Computed values

Formula, Space group, Case, Theory, Remark, Result
orthorhombic HfGe2NbO8, C222, -, PBE, -, average volume per atom 12.9 Å3/atom
orthorhombic AuGdBaSi3, Fddd, -, PBE+U, -, a-axis lattice constant 8.439 Å; b 14.51 Å; lattice parameter c 18.16 Å
TaVN2, P-6m2, +2.4% biaxial strain in the (10-10) plane, PET-MAD-S 1.6 (machine-learned potential), -, average volume per atom 10.1 Å3/atom
rhombohedral Al5Ta, R-3c, under uniaxial strain of +0.75% in the [0001] direction, LDA, doubtful, strain-induced change in total energy 0.707 meV atom⁻¹